| Formula | Symmetry | System | Theory | Remark | Result |
|---|---|---|---|---|---|
| Sc3GaN4 | I4/mmm | at 5 GPa | PET-OMat-S+D3(BJ) (machine-learned potential) | - | lowest optical phonon frequency at Γ (imaginary shown as negative) 121.5 cm-1 |
| CsRbLi2Te2 | #99 | - | hybrid DFT (HSE06) | - | lowest optical phonon frequency at Γ (imaginary shown as negative) 52.32 cm-1 |
| Cs2NaRhCl6 | #225 | - | PET-MAD-S 1.6 (machine-learned potential) | - | lowest optical phonon frequency at Γ (imaginary shown as negative) 58.47 cm-1 |
| Sn4S5 | #87 | - | hybrid DFT (HSE06) | - | lowest optical phonon frequency at Γ (imaginary shown as negative) 51.11 cm-1 |
| MnSiO3 | R-3 | +1.6% biaxial strain in the (0001) plane, other dimensions held | hybrid DFT (HSE06) | - | lowest optical phonon frequency at Γ (imaginary shown as negative) 163.1 cm-1 |
| Al4CO4 | Cmc21 | - | DFT-PBEsol | - | lowest optical phonon frequency at Γ (imaginary shown as negative) 150.5 cm-1 |
| LaYHgZn | F-43m | - | DFT (r2SCAN) | - | lowest optical phonon frequency at Γ (imaginary shown as negative) 66.26 cm-1 |
| MnPd5 | P4/mmm | - | MACE-MPA-0 (machine-learned potential) | not the ground state | lowest optical phonon frequency at Γ (imaginary shown as negative) 74.12 cm-1 |
| SrGa2O4 (strontium gallate) | #4 | - | MACE-MPA-0 (machine-learned potential) | - | lowest optical phonon frequency at Γ (imaginary shown as negative) 58.62 cm-1 |
| MgCd4O5 | I4/m | +2% biaxial strain in the (100) plane, other dimensions held | SevenNet-0 (machine-learned potential) | - | lowest optical phonon frequency at Γ (imaginary shown as negative) -99.99 cm-1 |
| GeSe2 (germanium diselenide) | #186 | on the lattice of SnSe2 | r2SCAN+rVV10 | - | lowest optical phonon frequency at Γ (imaginary shown as negative) 11.23 cm-1 |
| IrIn6 | #123 | at 4 GPa | HISS | - | lowest optical phonon frequency at Γ (imaginary shown as negative) 34.79 cm-1 |
| MgZn3O4 | Pmm2 | - | DFT-PBEsol | - | lowest optical phonon frequency at Γ (imaginary shown as negative) 93.69 cm-1; lattice thermal conductivity (κxx + κyy + κzz)/3 at 300 K 28.49 W/m·K; directionally averaged lattice thermal conductivity at 300 K without isotope scattering 30.71 W/m·K |
| In2TlAl2Sb5 | #44 | - | DFT (LDA) | - | lowest optical phonon frequency at Γ (imaginary shown as negative) 26.06 cm-1 |
| CaCuGaAl2 | #107 | - | DFT-PBEsol | - | lowest optical phonon frequency at Γ (imaginary shown as negative) 125.4 cm-1; basal-plane resistivity due to electron-phonon scattering at 300 K 9.105 micro-ohm cm; c-axis resistivity due to electron-phonon scattering at 300 K 9.074 micro-ohm cm; e-ph coupling constant 0.286; 300 K electron mean free path 14.19 nm |
| Sc3SeS2 | #71 | - | DFT (r2SCAN) | - | lowest optical phonon frequency at Γ (imaginary shown as negative) 54.01 cm-1 |
| In3Ga2As5 | #119 | - | DFT-PBEsol | - | lowest optical phonon frequency at Γ (imaginary shown as negative) 43.36 cm-1; lattice thermal conductivity (κxx + κyy + κzz)/3 at 300 K 13.95 W/m·K; κ_lat ⊥ c at 300 K 15.65 W/m·K; directionally averaged lattice thermal conductivity at 300 K without isotope scattering 14.00 W/m·K |
| Fe3Co4Ga | P4/mmm | - | DFT-PBEsol | - | lowest optical phonon frequency at Γ (imaginary shown as negative) 140.9 cm-1 |
| ZrTiZnIn | #99 | - | HISS | - | lowest optical phonon frequency at Γ (imaginary shown as negative) 110.7 cm-1 |
| TiAg2Sb | #123 | - | hybrid DFT (HSE06) | - | lowest optical phonon frequency at Γ (imaginary shown as negative) 67.46 cm-1 |
| W2Nb2GeSi7 | P4mm | - | PET-MAD-S 1.6 (machine-learned potential) | - | lowest optical phonon frequency at Γ (imaginary shown as negative) 85.12 cm-1 |
| BaSrTa2N2Se4 | I4mm | - | DFT-PBEsol | - | lowest optical phonon frequency at Γ (imaginary shown as negative) -52.00 cm-1 |
| ZnHgSe2 | Cm | -1% uniaxial strain along [001] | MACE-MPA-0 (machine-learned potential) | - | lowest optical phonon frequency at Γ (imaginary shown as negative) 18.55 cm-1 |
| Hf2ZrS3Se3 | #156 | at 2 GPa | rVV10 | - | lowest optical phonon frequency at Γ (imaginary shown as negative) 24.49 cm-1 |
| Rb2AgInCl6 double perovskite | #225 | - | DFT-PBEsol | - | lowest optical phonon frequency at Γ (imaginary shown as negative) -44.59 cm-1; Δn (ne − no) 0.000 |
| W3MoS4Te4 | #156 | -2% biaxial strain in the (0001) plane | PET-OMAD-S+D3(BJ) (machine-learned potential) | - | lowest optical phonon frequency at Γ (imaginary shown as negative) 20.75 cm-1 |
| SrPtZn2Ga | #44 | - | PET-MAD-S 1.6 (machine-learned potential) | - | lowest optical phonon frequency at Γ (imaginary shown as negative) 69.62 cm-1 |
| Sc2Se3 (scandium(III) selenide) | #62 | +3% biaxial strain in the (001) plane | DFT-PBEsol | - | lowest optical phonon frequency at Γ (imaginary shown as negative) 63.04 cm-1 |
| L12-ordered Fe3Pt | - | - | DFT-PBEsol | - | lowest optical phonon frequency at Γ (imaginary shown as negative) 142.2 cm-1 |
| SnSi5 | #119 | - | DFT-PBEsol | - | lowest optical phonon frequency at Γ (imaginary shown as negative) 79.67 cm-1; lattice thermal conductivity (κxx + κyy + κzz)/3 at 300 K 38.02 W/m·K; κ_lat ⊥ c at 300 K 44.33 W/m·K; directionally averaged lattice thermal conductivity at 300 K without isotope scattering 41.12 W/m·K |
| V3Pd2 | I4/mmm | - | DFT-PBEsol | - | lowest optical phonon frequency at Γ (imaginary shown as negative) 102.6 cm-1; basal-plane resistivity due to electron-phonon scattering at 300 K 17.92 micro-ohm cm; c-axis resistivity due to electron-phonon scattering at 300 K 35.88 micro-ohm cm; e-ph coupling constant 0.399; 300 K electron mean free path 5.255 nm |
| fluorite CdF2 | Fm-3m | - | rev-vdW-DF2 | - | lowest optical phonon frequency at Γ (imaginary shown as negative) 218.6 cm-1 |